{"formula": "cubic cobalt disilicide", "sg": "No. 225", "case": "C1 (fluorite) structure, fully relaxed tensile deformation in the [221] direction", "xc": "r2SCAN meta-GGA", "transverse strain (perpendicular to the load and to [1-10], at 1% tensile strain) [%]": -0.5, "transverse strain (perpendicular to the load and to [1-10], at 2.5% tensile strain) [%]": -1.1, "transverse strain (perpendicular to the load and to [1-10], at 5% tensile strain) [%]": -2.1, "transverse strain (perpendicular to the load and to [1-10], at 7.5% tensile strain) [%]": -3.2, "transverse strain (perpendicular to the load and to [1-10], at 8.8% tensile strain) [%]": -3.5, "transverse strain (perpendicular to the load and to [1-10], at 10% tensile strain) [%]": -3.9}